Simulation summary

Crystal; Case; Method; Remark; Bond length averaged over the stretching bonds [angstrom]
amorphous SiO2 surface with 4.1 OH groups per nm²; band of the C-H stretch of CH bonded to two C and Hf (5 modes per cell) at the reacting site before the step O-H* + O-Hf(C5H5)(NMe2)2* → (O)2Hf(C5H5)(NMe2)* + HNMe2 (earlier: HfCp(NMe2)3 binds at O-H and loses NMe2 as HNMe2), 1.5 nm² supercell; rev-vdW-DF2; one small patch, and a learned potential made the glass; 1.089
bare silicon (001) surface with a 2×1 reconstruction; "band of the symmetric Si-Cl stretch of Cl bonded to Si (mixed with the motion of the slab's own bonds; Si-Si stretch of Si bonded to three Cl and Si; one mode per cell) at the reacting site after the step SiHCl3(g) → SiCl3* + H* (at the two atoms of one dimer (bare Si and bare Si)), 2.4 nm² supercell"; GGA-PBEsol; the product may have lower forms; 2.056